{"compound": "CuBSeS", "space_group": "#33", "method": "HISS", "calculated electronic band gap at the HISS level [eV]": 3.31, "calculated smallest vertical gap relative to the band gap Eg, both from HISS [eV]": 0.31}